1. Al₃As₂Sb [No. 156]: HSE06@PBE computed lowest direct bandgap 1.385 eV
2. InGaSSe [No. 186], two-dimensional crystal, N = 2 layers: rev-vdW-DF2 (remark: doubtful) E_vac − E_VBM 5.49 eV
3. ordered Ge₀.₅Si₀.₅O₂(0 0 1) surface [No. 14], 9.4 Å slab: HSE06@PBE computed band gap 4.49 eV
4. MgCdZn₂S₄ [No. 156], neutral S interstitial, 32-atom supercell at +1.5% equibiaxial strain parallel to (0001), pure elements as reservoirs: DFT-r2SCAN (remark: doubtful: it includes the strain energy of another functional's geometry) formation enthalpy 1.80 eV
5. TaWSe₄ [No. 187], P dopant on a Se site (next to 3 W), sublattice concentration 1/16: PBE+D3(BJ) (remark: doubtful) electronic density of states near the Fermi level (within about 0.4 eV) 0.469 states/eV per atom
6. TaTiO4 [Cmmm], (010) surface, 10.2 Å film: DFT-PBE computed band gap 0.00 eV
7. Ti₃CN₂(0 1 0) surface [No. 15], 4.5 Å slab: DFT-PBEsol computed band gap 0.00 eV
8. NiSnO₂Cl₂ [No. 25]: DFT (LDA) enthalpy of formation -1.14 eV per atom